tetragonal Ti₁₀GaSb₅ (titanium gallium antimonide) (I422, tetragonal) by r²SCAN -> formation energy -0.6 eV/atom
monoclinic Ti₄V₂Sn₃C₃ (titanium vanadium tin carbide) (C2/c, monoclinic) by r²SCAN -> formation energy -0.6 eV/atom
tetragonal Ta-Pd-Al compound TaPd₅Al₂ (I4/mmm, tetragonal) by r²SCAN -> formation energy -0.6 eV/atom
Zr5Sb (Cmmm) by r²SCAN -> formation energy -0.3 eV/atom
monoclinic Ca-Cu-Au compound Ca₆CuAu₃ (P2₁/m, monoclinic) by r²SCAN -> formation energy -0.5 eV/atom
Ni3V(PO4)4 (Pm) by r²SCAN+U -> formation energy -2.0 eV/atom
tetragonal ScZn₂Ge (scandium zinc germanide) (P4/mmm, tetragonal) by r²SCAN -> formation energy -0.4 eV/atom
orthorhombic CsPdH (cesium palladium hydride) (Cmcm, orthorhombic) by r²SCAN+rVV10 -> formation energy -0.3 eV/atom